Q: What does rev-vdW-DF2 give for WMoO6 (P21/m) (+3% biaxial strain parallel to (001), zero out-of-plane strain)?
A: The ⟨dNN⟩ is 1.795 angstrom, the shortest O–neighbor distance in the first coordination shell is 1.685 angstrom and the largest O–ligand distance in the first coordination shell is 2.163 angstrom.

Q: What does r2SCAN give for W7Mo (C2/m) (+2.4% biaxial strain parallel to (001), zero out-of-plane strain)?
A: The ⟨dNN⟩ is 2.749 angstrom, the shortest W–neighbor distance in the first coordination shell is 2.748 angstrom and the largest W–ligand distance in the first coordination shell is 2.807 angstrom.

Task: estimate the PBE result for a sheet of MnPS3 (+1.5% biaxial strain in its plane).
Answer: ⟨dNN⟩ 2.175 angstrom, vertical height h between the lowest and highest atoms 3.216 angstrom, shortest S–neighbor distance in the first coordination shell 2.059 angstrom and largest S–ligand distance in the first coordination shell 2.059 angstrom

Q: What does PBE give for CdZnS2 (R3m) (-3% biaxial strain in the (0001) plane, other dimensions held)?
A: The ⟨dNN⟩ is 2.365 angstrom, the shortest S–neighbor distance in the first coordination shell is 2.310 angstrom and the largest S–ligand distance in the first coordination shell is 2.503 angstrom.

Task: estimate the PBEsol result for Ruddlesden-Popper Sr2SnO4 (I4/mmm) (in the Sr2ZrO4 lattice).
Answer: ⟨dNN⟩ 2.163 angstrom and mean distance between the tin site and the 6 closest atoms 2.060 angstrom

Task: estimate the r2SCAN result for a two-dimensional (2D) nanosheet of GeBi2S4.
Answer: ⟨dNN⟩ 2.698 angstrom, vertical height h between the lowest and highest atoms 10.30 angstrom, cell length a 3.936 angstrom and d_avg (S site to first-shell neighbours) 2.866 angstrom

Q: What does PBEsol give for BaSrTa2O6 (Amm2) (on the lattice of BaSrRu2O6)?
A: The ⟨dNN⟩ is 2.123 angstrom and the mean distance between the tantalum site and the 6 closest atoms is 2.044 angstrom.

Task: estimate the PBEsol result for LuScO3 (P3m1) (in the LaScO3 lattice).
Answer: ⟨dNN⟩ 2.188 angstrom and mean distance between the lutetium site and the 6 closest atoms 2.349 angstrom

Task: estimate the PBEsol result for a two-dimensional (2D) nanosheet of HfZrTaSe6 (+0.75% in-plane biaxial strain).
Answer: ⟨dNN⟩ 2.620 angstrom, vertical height h between the lowest and highest atoms 3.231 angstrom, shortest Ta–neighbor distance in the first coordination shell 2.582 angstrom and largest Ta–ligand distance in the first coordination shell 2.606 angstrom

Task: estimate the PBEsol result for delta-WC (in the WN lattice).
Answer: ⟨dNN⟩ 2.183 angstrom and mean distance between the carbon site and the 6 closest atoms 2.183 angstrom

Task: estimate the PBEsol result for ScIn2AlO6 (R3) (uniaxially strained by +2% along [0001], zero transverse strain).
Answer: ⟨dNN⟩ 1.996 angstrom, shortest Sc–neighbor distance in the first coordination shell 2.046 angstrom and largest Sc–ligand distance in the first coordination shell 2.215 angstrom

Q: What does r2SCAN give for Pb2ZrTiO6 (Imm2) (+0.75% shear, axes [001] and [010])?
A: The ⟨dNN⟩ is 2.046 angstrom, the shortest O–neighbor distance in the first coordination shell is 1.882 angstrom and the largest O–ligand distance in the first coordination shell is 2.137 angstrom.

Q: What does PBE give for ZnTe (P63/mmc) (on the lattice of MnTe)?
A: The ⟨dNN⟩ is 2.868 angstrom and the mean distance between the zinc site and the 8 closest atoms is 2.957 angstrom.

Q: What does PBEsol give for TiAs (P63/mmc) (+3% shear, axes [1-100] and [11-20])?
A: The ⟨dNN⟩ is 2.527 angstrom, the shortest As–neighbor distance in the first coordination shell is 2.500 angstrom and the largest As–ligand distance in the first coordination shell is 2.627 angstrom.

Q: What does PBEsol give for CdZnGa4O8 (F-43m) (+3% uniaxial strain along [001], other dimensions held)?
A: The ⟨dNN⟩ is 2.017 angstrom, the shortest Ga–neighbor distance in the first coordination shell is 1.993 angstrom and the largest Ga–ligand distance in the first coordination shell is 2.077 angstrom.

Q: What does PBE give for RbCuTaN2 (P-4m2) (on the lattice of RbCuVN2)?
A: The ⟨dNN⟩ is 2.211 angstrom and the mean distance between the tantalum site and the 4 closest atoms is 2.048 angstrom.

Q: What does PBE give for LaYO3 (P-3m1) (+1.12% shear strain between [11-20] and [1-100])?
A: The ⟨dNN⟩ is 2.363 angstrom, the shortest La–neighbor distance in the first coordination shell is 2.320 angstrom and the largest La–ligand distance in the first coordination shell is 2.725 angstrom.

Q: What does PBEsol give for Sn3SiC4 (P-43m) (+1.5% biaxial strain in the (001) plane, other dimensions held)?
A: The ⟨dNN⟩ is 2.039 angstrom, the shortest Si–neighbor distance in the first coordination shell is 1.948 angstrom and the largest Si–ligand distance in the first coordination shell is 1.948 angstrom.

Q: What does PBEsol give for a sheet of ZrS2?
A: The ⟨dNN⟩ is 2.548 angstrom, the vertical height h between the lowest and highest atoms is 2.895 angstrom, the cell length a is 3.632 angstrom and the mean distance between the sulfur site and the 3 closest atoms is 2.548 angstrom.

Task: estimate the r2SCAN result for Ti5NbC3N3 (Cm) (uniaxially strained by -2.4% along [100], zero transverse strain).
Answer: ⟨dNN⟩ 2.102 angstrom, shortest C–neighbor distance in the first coordination shell 2.058 angstrom and largest C–ligand distance in the first coordination shell 2.165 angstrom

Q: What does PBE give for ScInN2 (Cm) (+2.4% shear strain between [001] and [010])?
A: The ⟨dNN⟩ is 2.127 angstrom, the shortest N–neighbor distance in the first coordination shell is 2.105 angstrom and the largest N–ligand distance in the first coordination shell is 2.205 angstrom.

Q: What does rev-vdW-DF2 give for MgSnO2 (P4/nmm) (on the lattice of CdSnO2)?
A: The ⟨dNN⟩ is 2.206 angstrom and the mean distance between the magnesium site and the 4 closest atoms is 2.087 angstrom.

Task: estimate the r2SCAN result for Pb2ScNbO6 (P4/mmm) (on the lattice of Ba2ScNbO6).
Answer: ⟨dNN⟩ 2.171 angstrom and mean distance between the lead site and the 12 closest atoms 2.930 angstrom

Task: estimate the r2SCAN result for Hf3Ti2Ga3 (P63/mcm) (+2.4% biaxial strain in the (0001) plane, other dimensions held).
Answer: ⟨dNN⟩ 2.764 angstrom, shortest Ti–neighbor distance in the first coordination shell 2.721 angstrom and largest Ti–ligand distance in the first coordination shell 2.806 angstrom